Crystal  Symmetry  Functional  Result
MoO₂ (molybdenum oxide)  Fm-3m  r2SCAN+U  electrons per atom (filled shells, Mo 4d) 3.7; band centre from the valence band top (filled shells, Mo 4d) -3.37 eV; electrons per atom (filled shells, O 2p) 4.9; band centre from the valence band top (filled shells, O 2p) -3.78 eV
Cs₂CuCl₇ (cesium copper chloride)  I4/mmm  r2SCAN+rVV10  electrons per atom (filled shells, Cs 5p) 6.0; band centre from the valence band top (filled shells, Cs 5p) -6.10 eV; electrons per atom (filled shells, Cu 3d) 9.3; band centre from the valence band top (filled shells, Cu 3d) -2.64 eV; electrons per atom (filled shells, Cl 3p) 5.4; band centre from the valence band top (filled shells, Cl 3p) -1.68 eV